Calculated properties

| Crystal | Case | Method | Remark | Result |
|---|---|---|---|---|
| thermal ALD of Rh on Rh(111) from RhH(PF3)4, then CH3CH2OH | doses: 10 Pa for 2 s then 100 Pa for 10 s, with 5 s purges | a mean-field microkinetic model on r2SCAN+rVV10//rev-vdW-DF2 (worse than guessing on published processes) | this model missed its lab check; the slab's lower magnetic state isn't used; unlimited, CVD-like growth from an endless supply of gas, with solid C favoured; the precursor alone deposits more if its residues can form a compound; not yet steady | net growth per cycle of rhodium at a deposition temperature of 200 °C 0.52 atoms/nm² |
| thermal ALD of RhSi on Si-terminated MnP-type RhSi(011) (axes b < a < c) from Rh(C2H4)2Cp, then Si2H6 | doses: 10 Pa for 2 s then 100 Pa for 10 s, with 5 s purges | a mean-field microkinetic model on r2SCAN+rVV10//rev-vdW-DF2 (worse than guessing on published processes) | this model missed its lab check; the model has no sink for the precursor's carbon, so any that stays limits growth; self-limited growth, with solid C favoured | net growth per cycle of rhodium at a deposition temperature of 400 °C 1.0 atoms/nm²; net growth per cycle of silicon at a deposition temperature of 400 °C 1.3 atoms/nm² |